Simulation summary

PdFeOTe (P4/nmm, tetragonal), (101) surface plane, 3.5 Å film by DFT-PBEsol -> slab thickness between the outermost nuclei 3.132 Å, shortest interatomic distance 1.884 Å
Fr5HF4 (I4/m, tetragonal), (001) surface plane, 6.1 Å film by DFT-HSE06 -> slab thickness between the outermost nuclei 3.196 Å, shortest interatomic distance 2.911 Å